Calculations on monoclinic Ca3Fe2TiO8 (calcium iron titanium oxide) in P2_1, No. 4 with PBE+U yield a net magnetic moment of 0.00 μB/atom.